According to rev-vdW-DF2//r2SCAN+rVV10, the etch step (*O)SiF3 + H2(g) → *OH + SiHF3(g) (H2 breaking the last Si-O back bond; once the site has reacted with 1 HF) on OH-terminated α-quartz SiO2(0001) (geminal silanols, 9.7 OH/nm²) (lateral cell size: 1.44 nm²) (remark: not checked against measurements) has an adsorption energy before reaction (negative if bound) of -0.09 eV, a reaction energy (from the separated reactants to the separated products) of 0.89 eV, a reaction energy (from the separated reactants to the adsorbed products, before desorption) of 0.55 eV and a desorption energy of the gaseous product of 0.34 eV.

According to ωB97M-V//r2SCAN+rVV10, the etch step HF(g) → F (on 1 Hf) + H (on 1 O) (HF splitting its H-F bond, starting over Hf and O) on amorphous HfO2 film surface carrying 6.7 fluorine atoms per nm² (in-plane supercell area: 1.19 nm2) (remark: not checked against measurements; one patch of a glass that a learned potential made; the surface is metastable, as it has a lower form) has an adsorption energy before reaction (negative if bound) of -0.54 eV, a reaction energy (from the separated reactants to the product) of -1.16 eV and an energy of the same dissociation (from the separated reactants to its lowest product found, which may be bonded otherwise than in the equation) of -1.19 eV.